Computed values

Formula	Symmetry	System	Method	Remark	Result
AlIr	Pm-3m, No. 221	Fe diffusion via vacancies, occupying the Al lattice site, associated with a missing Al atom	PBEsol on r2SCAN geometries	not checked against measurements; activation energies built on it missed their lab check	E_m (3D) 2.81 eV; energy of the highest solute–vacancy exchange transition state above the lowest-energy solute–vacancy pair 2.81 eV
trimolybdenum silicide (Mo₃Si)	Pm-3n, No. 223	W diffusion via vacancies, occupying the Mo lattice site, associated with a missing Mo atom	PBEsol on r2SCAN geometries	not checked against measurements; an upper bound; activation energies built on it missed their lab check	E_m along [100] 3.24 eV; upper bound on the migration barrier for three-dimensional diffusion 3.44 eV; energy of the highest solute–vacancy exchange transition state above the lowest-energy solute–vacancy pair 1.50 eV
metallic silver (Ag)	Fm-3m, No. 225	Ni diffusion via vacancies, occupying the Ag lattice site, associated with a missing Ag atom	RPBE on r2SCAN geometries	not checked against measurements	E_m (3D) 0.92 eV; energy of the highest solute–vacancy exchange transition state above the lowest-energy solute–vacancy pair 0.92 eV; solute–vacancy binding enthalpy at 0 K (positive when the pair is bound) 0.01 eV
AlOs	Pm-3m, No. 221	Mo diffusion via vacancies, begun from Mo on an Os site and an Os vacancy, lowest pair configuration with Mo relocated to an Al site	RPBE on r2SCAN geometries	not checked against measurements; an upper bound; activation energies built on it missed their lab check	E_m (3D) 2.95 eV; energy of the highest solute–vacancy exchange transition state above the lowest-energy solute–vacancy pair 1.87 eV
zirconium(IV) carbide (ZrC)	Fm-3m, No. 225	Os diffusion via vacancies, occupying the Zr lattice site, associated with a missing Zr atom	r²SCAN	not checked against measurements; a lower path may be missing; activation energies built on it missed their lab check	E_m (3D) 5.12 eV; energy of the highest solute–vacancy exchange transition state above the lowest-energy solute–vacancy pair 4.85 eV
titanium monosilicide (TiSi)	Pnma, No. 62	Fe hopping between interstitial positions, axes b < c < a	optB86b-vdW on r2SCAN geometries	not checked against measurements	E_m along [010] 1.50 eV; E_m (3D) 1.98 eV; highest saddle-point energy along the Fe diffusion path relative to bulk Fe 3.47 eV
diffusion of the Ge interstitial or interstitialcy along the Σ13 (510)[001] symmetric tilt grain boundary in diamond-cubic Si	-	charge state 0	HSE06	not checked against measurements	activation energy for migration along [001] 0.94 eV; activation energy for migration along [1-50] 1.12 eV; minimum migration barrier over directions, relative to the bulk value 0.26 eV; migration barrier in the easiest direction minus the bulk's, plus the segregation energy -1.62 eV
diffusion of the pair of substitutional S and a vacancy on Al sites along the coincidence interface of Al-terminated θ-CuAl2(001) with TiN(001)	-	1:4 supercell match, relative rotation 0°, with the strain (0.3% and 0.3%) applied to TiN	r²SCAN	this method missed its lab check; an idealized interface	activation energy for migration along [010] 1.06 eV; activation energy for migration along [-100] 1.06 eV; minimum migration barrier over directions, relative to the bulk value 0.16 eV; migration barrier in the easiest direction minus the bulk's, plus the segregation energy -0.64 eV
niobium diboride (NbB₂)	P6/mmm, No. 191	W hopping between interstitial positions	r²SCAN	not checked against measurements; the ideal crystal is unstable in this method; a lower path may be missing	migration energy in the (001) plane 2.14 eV; E_m (3D) 2.79 eV; highest saddle-point energy along the W diffusion path relative to bulk W 12.56 eV; diffusion barrier between interstitial sites, excluding paths that rest on a host atom's site 1.49 eV
diffusion of the pair of substitutional Cl and a vacancy on Rh sites along the Σ5 (310)[001] symmetric tilt grain boundary in CsCl-type RhAl	-	-	r²SCAN	not checked against measurements	activation energy for migration along [001] 2.13 eV; activation energy for migration along [1-30] 4.44 eV; minimum migration barrier over directions, relative to the bulk value -1.69 eV; migration barrier in the easiest direction minus the bulk's, plus the segregation energy -3.88 eV
vanadium aluminium carbide (V₂AlC)	P6₃/mmc, No. 194	Hf diffusion via vacancies, occupying the Al lattice site, associated with a missing Al atom	PBEsol on r2SCAN geometries	not checked against measurements; activation energies built on it missed their lab check	migration energy in the (001) plane 0.88 eV; energy of the highest solute–vacancy exchange transition state above the lowest-energy solute–vacancy pair 0.86 eV
AlTa₂C	P6₃/mmc, No. 194	Au diffusion via vacancies, occupying the Al lattice site, associated with a missing Al atom	optB86b-vdW on r2SCAN geometries	not checked against measurements; activation energies built on it missed their lab check	migration energy in the (001) plane 0.62 eV; energy of the highest solute–vacancy exchange transition state above the lowest-energy solute–vacancy pair 0.47 eV
ruthenium monosilicide (RuSi)	Pm-3m, No. 221	Ge diffusion via vacancies, occupying the Ru lattice site, associated with a missing Ru atom	r²SCAN	not checked against measurements; an upper bound; activation energies built on it missed their lab check	E_m (3D) 3.04 eV; energy of the highest solute–vacancy exchange transition state above the lowest-energy solute–vacancy pair 0.68 eV
diffusion of the pair of substitutional Pd and a vacancy on Al sites in bulk L12 Al3Sc	-	-	RPBE	not checked against measurements	migration activation energy 1.21 eV
titanium carbosilicide (Ti₃SiC₂)	P6₃/mmc, No. 194	Mo hopping between interstitial positions	PBEsol on r2SCAN geometries	not checked against measurements	migration energy in the (001) plane 0.61 eV; highest saddle-point energy along the Mo diffusion path relative to bulk Mo 2.88 eV
alpha-elemental tantalum	-	Ta-vacancy-assisted migration of Ta-site Cr, path: the lowest for long-range travel	r²SCAN	-	migration barrier E_m 1.10 eV
columbium carbide (NbC)	Fm-3m, No. 225	Sn hopping between interstitial positions	PBEsol on r2SCAN geometries	not checked against measurements; the ideal crystal is unstable in this method	E_m (3D) 4.10 eV; highest saddle-point energy along the Sn diffusion path relative to bulk Sn 15.32 eV; energy of the true interstitial relative to the lowest-energy configuration, in which it occupies a host site 2.49 eV; diffusion barrier between interstitial sites, excluding paths that rest on a host atom's site 1.61 eV
nickel disilicide (NiSi₂)	Fm-3m, No. 225	W hopping between interstitial positions	r²SCAN	not checked against measurements	E_m (3D) 5.53 eV; highest saddle-point energy along the W diffusion path relative to bulk W 6.67 eV
zirconium(III) nitride (ZrN)	Fm-3m, No. 225	In diffusion via vacancies, occupying the N lattice site, associated with a missing N atom	r²SCAN	not checked against measurements; activation energies built on it missed their lab check	E_m (3D) 3.18 eV; energy of the highest solute–vacancy exchange transition state above the lowest-energy solute–vacancy pair 2.27 eV
zirconium(IV) silicate (ZrSiO₄)	I4₁/amd, No. 141	Be hopping between interstitial positions, path: the lowest for long-range travel along one line, charge +2	HSE06	not checked against measurements	migration barrier E_m 0.36 eV; activation volume for migration (positive when the barrier increases with pressure) 0.7 Å³; strain derivative of the migration barrier for biaxial strain in the (001) plane (tensile positive) -30 meV/%; minimum strain derivative of the migration barrier over orientations, uniaxial stress along [100] (tensile strain positive) -17 meV/%; highest change in migration barrier per unit tensile strain over all orientations, uniaxial stress along [100] -11 meV/%
diffusion of the pair of substitutional Pt and a vacancy on Ni sites in bulk CsCl-type NiAl	-	-	GGA-PBEsol	not checked against measurements	migration activation energy 2.91 eV
TiN	Fm-3m	Sn migration by the vacancy mechanism, on N's site, paired with a vacancy of N	r²SCAN	not checked against measurements; activation energies built on it missed their lab check	E_m (3D) 3.17 eV; energy of the highest solute–vacancy exchange transition state above the lowest-energy solute–vacancy pair 1.77 eV
diffusion of the pair of substitutional P and a vacancy on Al sites along the coincidence interface of Al3Sc(111) with Ti-terminated TiN(111)	-	matched at 1:4 surface cells, rotated by 0°, TiN strained by -3.4% and -3.4%	r²SCAN	this method missed its lab check; an idealized interface	activation energy for migration along [10-1] 1.57 eV; activation energy for migration along [-12-1] 1.57 eV; minimum migration barrier over directions, relative to the bulk value 0.28 eV; migration barrier in the easiest direction minus the bulk's, plus the segregation energy -0.32 eV
hafnium metal (Hf)	P6₃/mmc, No. 194	Rh diffusion via vacancies, occupying the Hf lattice site, associated with a missing Hf atom	optB86b-vdW on r2SCAN geometries	not checked against measurements	migration energy in the (001) plane 0.73 eV; upper bound on the migration barrier for three-dimensional diffusion 0.73 eV; energy of the highest solute–vacancy exchange transition state above the lowest-energy solute–vacancy pair 0.74 eV; solute–vacancy binding enthalpy at 0 K (positive when the pair is bound) 0.11 eV